With HSE06, we obtain for Ca8MgCd3As4Te6 in P3m1 a computed Eg (direct) of 1.48 eV and a computed Eg^SOC of 1.34 eV.